First-principles data

compound	symmetry	system	method	remark	result
β-phase Si₃N₄ (0001) surface functionalized with NH₂ at 6.0 groups/nm² and NH at 6.0 groups/nm²	-	etch step (*N)2(*NH)Si(OCH3) + HF(g) → (*N)2(*NH)SiF + CH3OH(g) (HF replacing OCH3), 1.50 nm² cell	r²SCAN+rVV10	-	vacuum-aligned HOMO level of the starting slab -4.30 eV; lowest unoccupied level of the slab relative to the vacuum level before reaction -0.53 eV; change in the slab's outward dipole per simulation cell on going from the unreacted surface to the saddle point 0.16 e Å
clean (0001) surface of ruthenium	-	inhibitor layer of butylsilane (bound by SiH3(nBu) → SiC4H10* + H2), 1.57 nm² cell	RPBE//r²SCAN+rVV10	r2SCAN+rVV10 missed its lab check on layers' densities and losses; some protons have moved	mean reaction energy of the molecules added between 0 and 0.6 per nm² -1.44 eV; mean reaction energy of the molecules added between 0.6 and 1.3 per nm² -1.35 eV; mean reaction energy of the molecules added between 1.3 and 1.9 per nm² -1.27 eV; mean reaction energy of the molecules added between 1.9 and 2.5 per nm² -1.16 eV; mean reaction energy of the molecules added between 2.5 and 4.4 per nm² -0.97 eV; mean reaction energy of the molecules added between 4.4 and 5.1 per nm² -0.25 eV
bare monoclinic HfO2(-111)	-	band of the skeletal bend at Mo bonded to Cl and four O (mixed with the skeletal bend at Hf bonded to seven O; one mode per cell) at the reacting site after the step MoO2Cl2 → MoO2Cl* + Cl*, 1.3 nm² cell	PBEsol	not checked against measurements; the product may have lower forms	surface-normal component of the infrared intensity per cell 25 km/mol
tetragonal (P42/nmc) ZrO2 with Ge on 6.25% of the cation sites	-	clamped to the polar phase's (001) plane at +2% biaxial strain, in its own lowest orientation, one quasi-random Zr30Ge2O64 cell	HSE06 on r²SCAN+rVV10 geometries	the same calculation in r2SCAN+rVV10 missed its lab check; the tetragonal cell is distorted, and is tetragonal only on average	total energy difference with respect to the Pca2_1 ferroelectric film -22.8 meV per formula unit
amorphous InGaZnO4	-	O atom (of a hydroxyl; neighbours Ga at 1.89 Å (which has 5 O), In at 2.08 Å (5 O); H at 1.013 Å; 1.01 Å from the defect) at interstitial H (charge +1; as a hydroxyl; nearest metals Ga at 2.5 Å, In at 2.6 Å, In at 2.7 Å, In at 2.9 Å and Ga at 2.9 Å), 1 eV broadening, energy scale calibrated to ZnO's measured peak	r²SCAN with a full core hole	such values missed their lab check; a learned potential made the glass; includes a lasting rearrangement of the glass	O K-edge onset energy (σ = 0.25 Mb) 532.72 eV; center of mass of the O K-edge XAS spectrum between 528 and 548 eV 539.88 eV; O K-edge XAS peak position (1st of 3 peaks) 535.5 eV; position of the 2nd of 3 oxygen K-edge absorption peaks 540.0 eV; energy of the 3rd of 3 peaks in the O K-edge XAS spectrum 545.3 eV
a-Ga-Zn-O (cation ratio Ga:Zn = 2:1)	-	Ga atom (bonded to 4 O at 1.79 to 1.90 Å), defect-free, quenched sample 1	LAK on r²SCAN geometries	such values missed their lab check; a learned potential made the glass	⁷¹Ga quadrupole coupling C_Q (eQV_zz/h) -20.2 MHz
clean germanium (001) surface with a 2×1 reconstruction	-	reaction SiH4(g) → SiH3* + H* (dissociative adsorption; SiH3 goes to the Sn atom and H to the Ge atom) at the two atoms of one dimer (bare Ge and bare Sn), 2.56 nm² cell	HSE06-D3(BJ)//r²SCAN+rVV10	not checked against measurements	pre-reaction adsorption energy, negative when bound -0.41 eV; E_rxn at the most stable site found (product vs. separated reactants) -1.27 eV
a-In-Ga-O (cation ratio In:Ga = 1:5)	-	O atom (bonded to 3 Ga at 1.86 to 1.89 Å), defect-free, quenched sample 2	LAK on r²SCAN geometries	such values missed their lab check; a learned potential made the glass	oxygen-17 quadrupolar coupling C_Q 4.66 MHz
sinoite (disilicon dinitride oxide)	-	complex of substitutional C on the N site and an interstitial H atom, charge 0, C1 symmetry	r²SCAN	-	H–C bond length at the defect 1.104 Å; net μ_spin 0 μB
gaseous NiCl2⁺	-	cation of: nickel dichloride	ωB97M-V//ωB97X-D3(BJ)	a ground state's spin is unsure; spin-contaminated	spin multiplicity of the ground state 2
thermal ALD of TiSi on Si-terminated TiSi(210) (axes b < c < a) from TiBr4, then SiH4	-	doses: 10 Pa for 2 s then 100 Pa for 10 s, with 5 s purges	a mean-field microkinetic model on r²SCAN+rVV10//rev-vdW-DF2 (worse than guessing on published processes)	this model missed its lab check; no growth of TiSi; that may be false, as this functional puts deposition too far uphill	net number of Si atoms deposited per unit area per cycle at 100 °C 0.00 atoms/nm²; net number of Ti atoms deposited per unit area per cycle at 100 °C 0.00 atoms/nm²; net number of Si atoms deposited per unit area per cycle at 200 °C 0.00 atoms/nm²; net number of Ti atoms deposited per unit area per cycle at 200 °C 0.00 atoms/nm²; net number of Si atoms deposited per unit area per cycle at 300 °C 0.00 atoms/nm²; net number of Ti atoms deposited per unit area per cycle at 300 °C 0.00 atoms/nm²
HfSiO4	I41/amd	N on O's site next to N on O's site, charge 0	r²SCAN	such values missed their lab check	O 1s XPS binding energy shift from the pristine host (initial-state approximation, one atom 2.9 Å away from the defect center) -0.11 eV; O 1s XPS binding energy shift from the pristine host (initial-state approximation, one atom 3.2 Å away from the defect center) -0.19 eV; initial-state O 1s core-level binding-energy shift relative to the perfect crystal (single atom 3.3 Å from the defect center, lower value of the 2 inequivalent sites at that distance) -0.14 eV; O 1s BE(defective) − BE(pristine), initial state only, single atom, higher-valued of 2 kinds of site at 3.3 Å from the defect centre 0.24 eV; O 1s XPS binding energy shift from the pristine host (initial-state approximation, one atom 3.4 Å away from the defect center) 0.19 eV; O 1s XPS binding energy shift from the pristine host (initial-state approximation, one atom 3.5 Å away from the defect center) -0.03 eV
VSi₂ (vanadium disilicide)	#180	Si interstitial	PBEsol + dilute-defect thermodynamics	not checked against measurements	effective E_f of the defect in stoichiometric material at low T 4.73 eV
rhombohedral aluminium fluoride	-	interstitial Ti atom	DD-RSH-CAM	a lower state may be missing; this method missed its lab check on levels	emission FWHM at 300 K for electron capture in charge state +3 0.92 eV
rock salt AlN with In on 16.7% of the cation sites	-	stress-free, one quasi-random Al40In8N48 cell	HSE06 on r²SCAN+rVV10 geometries	not checked against measurements	highest occupied level relative to that of the wurtzite phase, aligned at the anions 0.62 eV; E_CBM − E_CBM(wurtzite), aligned at the anions 1.30 eV
gaseous MoOCl⁻	-	triplet, anion of: chlorooxomolybdenum	ωB97M-V//ωB97X-D3(BJ)	a ground state's spin is unsure	electronic energy of the quintet relative to the triplet 0.14 eV